formula; space group; case; theory; result
C8H6N2O2S4; P-1; at 0.5 GPa; HSE06+D3; "longest distance from S to its first shell of neighbours 1.741 Å; change in volume -4.061 %"
ordered CuVSe1.5S1.5; Pm; -0.75% [001] uniaxial strain; r2SCAN+D3(BJ); "longest distance from S to its first shell of neighbours 2.389 Å; mean transverse strain 0.243 %"
BiS2; C2/m; pressurized to 4 GPa; DFT-HSE06; "longest distance from S to its first shell of neighbours 2.787 Å; change in volume -11.59 %"
C7H9NO6S; P-1; -; r2SCAN+D3(BJ); longest distance from S to its first shell of neighbours 1.575 Å
CsNaS2Zn; C2/c; -1.5% [100] uniaxial strain; DFT-HSE06; "longest distance from S to its first shell of neighbours 2.415 Å; mean transverse strain 0.580 %"
GeBi2S2Te2; Pmm2; at 0.5 GPa; DFT-r2SCAN; "longest distance from S to its first shell of neighbours 3.079 Å; change in volume -1.925 %"
S8V5; C2/m; +1.5% biaxial strain parallel to (100); DFT-r2SCAN; "longest distance from S to its first shell of neighbours 2.525 Å; strain normal to the (100) plane -0.730 %"
AsS2Sb2; C2/m; +0.75% biaxial strain parallel to (001); HSE06+D3; "longest distance from S to its first shell of neighbours 2.699 Å; strain normal to the (001) plane -0.489 %"
Cd2SSe3Te2Zn4; Cm; -1% biaxial strain parallel to (001); DFT-HSE06; "longest distance from S to its first shell of neighbours 2.553 Å; strain normal to the (001) plane 0.725 %"
S8Sn2TiV; P2/m; -1% biaxial strain parallel to (001); r2SCAN+D3(BJ); "longest distance from S to its first shell of neighbours 2.583 Å; strain normal to the (001) plane 0.385 %"
As2S3; P-1; +1.5% [010] uniaxial strain; HSE06+D3; "longest distance from S to its first shell of neighbours 2.264 Å; mean transverse strain -0.350 %"
CoS5U2; C2/c; +3% biaxial strain parallel to (001); DFT-PBEsol; "longest distance from S to its first shell of neighbours 2.757 Å; strain normal to the (001) plane -2.196 %"